## (101) surface of α-cristobalite SiO₂ with 4.9 Q³ silanols/nm², band of the Si-O stretch of OH bonded to Si (mixed with the bend of OH bonded to Si; motion of the slab's own bonds; the lower in wavenumber of 2 such; one mode per cell) at the reacting site after the step O-H* + MoOCl4 → O-MoOCl3* + HCl, cell covering 1.6 square nanometres
DFT (PBEsol) results
remark: the product may have lower forms
mean length of the stretching bonds: 1.643 Å

## clean p(2×2)-reconstructed Si(100) surface with asymmetric dimers, band of the symmetric C-H stretch of CH3 bonded to C (4 modes per cell) at the reacting site after the step Hf(NEtMe)4 → Hf(NEtMe)3* + NEtMe*, cell covering 1.2 square nanometres
rev-vdW-DF2 results
remark: the product may have lower forms
mean length of the stretching bonds: 1.103 Å